Computed values

When AuTl₂ (No. 140) is calculated with r²SCAN, the calculated band gap is 0.00 eV. When it is measured, the band gap is 0 eV (CuAl2 type (C16), metastable, a metal, no gap). When ZrTi₂Sb (No. 131) (without spin polarization) is calculated with r²SCAN, the calculated band gap is 0.00 eV. We ran r²SCAN on Sc3SnO (Pm-3m) and found that its calculated band gap is 0.00 eV. When cubic ZnSe is calculated with HSE, the calculated band gap is 2.48 eV. Experimentally, ZnSe (F-43m) has a band gap of 2.69 eV (bulk, UV-Vis absorption).